Simulation summary

At the LDA level, ordered Sn0.8Si0.2S0.8Se1.2 in P3m1 (remark: doubtful: it includes the strain energy of another functional's geometry) shows a formation energy of -0.37 eV/atom. At the PET-OMat-S (machine-learned potential) level, ordered PbSnS0.5Te1.5 in P4mm shows a formation energy of -0.34 eV/atom. At the MACE-MPA-0 (machine-learned potential) level, Ti3Co2Cu3 in P-62m shows a formation energy of -0.22 eV/atom. At the PET-OMat-S+D3(BJ) (machine-learned potential) level, B2ClBr5 in Pm shows a formation energy of -0.84 eV/atom. According to PET-OMAD-S (machine-learned potential), RbCdBiBr6 in P312 has a formation energy of -1.14 eV/atom. According to PET-OMAD-S+D3(BJ) (machine-learned potential), Cs2TlAlCl6 in Fm-3m has a formation energy of -1.79 eV/atom. According to r²SCAN+rVV10, CO2 in Pbcn has a formation energy of -1.39 eV/atom. According to WC, AgCu3Al6 in P3m1 (remark: doubtful: it includes the strain energy of another functional's geometry) has a formation energy of -0.09 eV/atom.